Formula; Symmetry; Case; Method; Remark; Result
In₅GaSb₆; C2/m, no. 12; -; PBE; doubtful; electronic density of states near the Fermi level (within about 0.4 eV) 0.555 states/eV per atom
ordered Sn₀.₁Si₀.₄Ge₀.₅; Imm2, no. 44; biaxially strained by +2% in the (001) plane; r2SCAN; -; computed direct gap Eg,dir 0.536 eV